Simulation summary

a-Hf0.81Lu0.19O0.76N0.76 by r2SCAN meta-GGA (remark: a learned potential made the glass) -> static dielectric constant ε$_0$ 21.5
a-Ge$_{11}$Te$_{49}$Se$_{40}$ by r2SCAN with HSE06's shift (remark: a learned potential made the glass) -> refractive index at 1550 nm 3.678
amorphous 77La$_2$O$_3$·23ZrO$_2$ by r2SCAN with HSE06's shift (remark: a learned potential made the glass) -> computed optical band gap E$_g$ from the Tauc plot 5.01 eV, refractive index at 633 nm 2.098
a-Ge$_{15}$Te$_{51}$Se$_{34}$ by r2SCAN with HSE06's shift (remark: a learned potential made the glass) -> refractive index at 1550 nm 3.538
amorphous Ge36Se35Te29 by r2SCAN with HSE06's shift (remark: a learned potential made the glass) -> refractive index at 1550 nm 3.388
amorphous 70Al$_2$O$_3$·30La$_2$O$_3$ by r2SCAN+rVV10 (remark: a learned potential made the glass) -> mass density 4.305 g cm⁻³, elastic modulus (E) 106 GPa, mean number of nearest neighbours around a cation 5.13, average bond length 2.084 Å, E$_{form}$ -3.40 eV/atom
amorphous Fe64P24Nb12 by r2SCAN meta-GGA (remark: a learned potential made the glass) -> mass density 7.221 g cm⁻³, average atomic coordination 12.0, average bond length 2.606 Å, E$_{form}$ -0.210 eV/atom
a-Si$_{52}$C$_{11}$N$_{27}$H$_{10}$ (2.604 g/cm3) by r2SCAN with HSE06's shift (remark: a learned potential made the glass; this method failed a lab check: refractive index) -> refractive index at 633 nm 2.749